First-principles data

Formula	Space group	Method	Refractive index along the b axis at 589 nm	Refractive index at 589 nm for light polarized along c	Refractive index at 589 nm normal to the bc plane
BiAlO3	C2/c, no. 15	r2SCAN shifted to the HSE06 gap	2.39	2.42	2.43